Calculated properties

Y₈CuTe₄Se₃ in R-3m, rhombohedral, V(Y)× (next to 1 Cu, 2 Se and 3 Te), supercell size: 32 atoms, reference: pure elements by r²SCAN => formation energy 1.79 eV